Calculated properties

At the r2SCAN+rVV10 level, the reaction Ni* + NMe3(g) → Ni(NMe3)* at the added Ni atom (originally bonded to 4 Cl) on (10-14) NiCl2 with one additional NiCl2 unit (1.44 nm² surface cell) (remark: not checked against measurements) shows a ligand uptake energy (negative = exothermic) of -2.09 eV.
At the RPBE//r2SCAN+rVV10 level, the reaction Ga(OCH3)* + F* + Si(CH3)3(OCH3)(g) → Ga(OCH3)2* + SiF(CH3)3(g) at a top Ga atom (originally bonded to 3 N and 3 F) on GaN (0001) slab carrying 0.75 F per top Ga (1.40 nm² surface cell) (remark: not checked against measurements; the polar slab has an unscreened field) shows a ligand uptake energy (negative = exothermic) of -0.48 eV.
At the HSE06-D3(BJ)//r2SCAN+rVV10 level, the reaction Si(OCH3)2* + CH3OH(g) → Si(OCH3)3* + H* (on O) at a top Si atom (originally bonded to 4 O) on amorphous SiO2 at a free-OH density of 1.4 nm⁻² (1.45 nm² surface cell) (remark: not checked against measurements; a state may be metastable; another Si also takes a fifth neighbour, which the equation doesn't show; one patch of a glass that a learned potential made; the site is in a strained three-membered ring; the surface is metastable, as it has a lower form) shows a ligand uptake energy (negative = exothermic) of -0.88 eV.
According to r2SCAN+rVV10, the reaction Zr* + F* + Si(CH3)3(OCH3)(g) → Zr(OCH3)* + SiF(CH3)3(g) at a top Zr atom (originally bonded to 6 F; already out on the surface, 6.4 Å from its lattice site) on F-terminated m-ZrO2(-111) (18.0 F nm⁻²) (rebuilt surface geometry, in-plane cell area 1.33 nm²) (remark: not checked against measurements; includes a rearrangement of the surface; the surface has many rebuilt forms, and lower ones may exist; the surface is metastable, as it has a lower form) has a ligand uptake energy (negative = exothermic) of -0.53 eV.
At the HSE06-D3(BJ)//r2SCAN+rVV10 level, the reaction Zr* + F* + HBr(g) → ZrBr* + HF(g) at the added Zr atom (originally bonded to 6 F) on β-ZrF4(100) plus one ZrF4 formula unit (1.54 nm² surface cell) (remark: not checked against measurements) shows a ligand uptake energy (negative = exothermic) of 0.17 eV.
According to ωB97M-V//r2SCAN+rVV10, the reaction Al* + F* + CF3COOH(g) → Al(CF3COO)* + HF(g) at a top Al atom (originally bonded to 5 F) on α-AlF3(01-12) at its fivefold site (1.92 nm² cell) (remark: not checked against measurements) has a ligand uptake energy (negative = exothermic) of -1.07 eV.
At the HSE06-D3(BJ)//r2SCAN+rVV10 level, the reaction MgCl2(THF)* + THF(g) → MgCl2(THF)2* at a top Mg atom (originally bonded to 5 O) on bare MgO(100) (1.41 nm² cell) (remark: not checked against measurements; a state may be metastable) shows a ligand uptake energy (negative = exothermic) of -0.27 eV.
According to HSE06-D3(BJ)//r2SCAN+rVV10, the reaction Sn(OH)* + F* + H2O(g) → Sn(OH)2* + HF(g) at a top Sn atom (originally bonded to 6 F) on SnF4 (001) surface (1.65 nm² surface cell) (remark: not checked against measurements) has a ligand uptake energy (negative = exothermic) of -0.11 eV.
According to RPBE//r2SCAN+rVV10, the reaction Al(dmae)2* + F* + Hdmae(g) → Al(dmae)3* + HF(g) (dmae = 2-dimethylaminoethoxide) at a top Al atom (originally bonded to 3 O and 3 F) on surface-fluorinated α-Al2O3(0001), 15.3 F nm⁻² (1.37 nm² surface cell) (remark: not checked against measurements; a state may be metastable; crowded by its periodic images) has a ligand uptake energy (negative = exothermic) of 2.00 eV.